Computed values

One N2 molecule in SiO₂ (amorphous, low density) (lowest-energy interstitial site of one cell, centre 3.28 Å from the nearest pristine host atom, shortest contact with the host N···O 3.17 Å, static configuration) was studied in r²SCAN+rVV10 (remark: the glass is a bond-switching model), where its ω_harm of the guest (highest mode, fixed host) equals 2500 cm^-1, its guest harm. vib. freq. (2nd highest, glass fixed) equals 100 cm^-1, its 3rd highest harmonic vibrational wavenumber of the guest in the rigid glass equals 70 cm^-1, its ω_harm of the guest (4th highest mode, fixed host) equals 50 cm^-1, its ω_harm of the guest (5th highest mode, fixed host) equals 40 cm^-1 and its ω_harm of the guest (6th highest mode, fixed host) equals 30 cm^-1.